Calculated properties

1. a regular Si-O bond near the interface of SiO2 on the polar faces of 4H-SiC (model 3), 0.2 Å into the amorphous SiO2 from interface 1, the Si face, (0001), of 4H-SiC against SiO2, total charge 0, reaction: Si-O + NH3 → Si-NH2 + H-O: r²SCAN+rVV10 (remark: one path at one site in one model; the bonds that change differ from those named; not checked against measurements) ΔE‡ (forward) 2.05 eV, backward barrier 1.04 eV, EFS − EIS 1.01 eV
2. Si0.75Ge0.25(001)/SiO2 interface with Si0.75Ge0.25 pseudomorphically strained to Si, Si dangling bond (backed by two Si and one Ge, a model of the Pb1 centre) near the interface, 1.0 Å into the Si0.75Ge0.25 from interface 1, total charge 0, reaction: Si• + NH3 → Si-NH2 + H: HSE06 (remark: one path at one site in one model; the bonds that change differ from those named; the released atom ends up bonded, not free; not checked against measurements) ΔE‡ (forward) 1.77 eV
3. a Ge dangling bond (backed by two Si and one Ge) near the interface of SiO2 on relaxed Si0.5Ge0.5(001), 0.5 Å into the Si0.5Ge0.5 from interface 2, total charge +1, reaction: Ge-H + H on an anion → bare Ge + H2: r²SCAN (remark: one path at one site in one model; the same calculation in HSE06 missed its lab check) ΔE‡ (forward) 0.35 eV, backward barrier 0.29 eV, EFS − EIS 0.05 eV
4. near-interface Si dangling-bond defect backed by one Si and two O in SiO2 on Si(001) (model 2), 0.9 Å into the amorphous SiO2 from interface 1, total charge 0, reaction: Si-F + H2O → Si-OH + HF: HSE06 (remark: one path at one site in one model; not checked against measurements) ΔE‡ (forward) 1.42 eV